According to PET-MAD-S 1.6 (machine-learned potential), orthorhombic GaInN2(100) (Pmn2_1, orthorhombic) (t_film = 10.0 Å) has a surface energy of 1.43 J/m2.
At the PW91 level, the V_In^0 defect in trigonal Cu2GaInO4 (P-3m1, trigonal) (32-atom cell, chemical potentials of the pure elements) (remark: doubtful: it includes the strain energy of another functional's geometry) shows an E_f of 5.49 eV.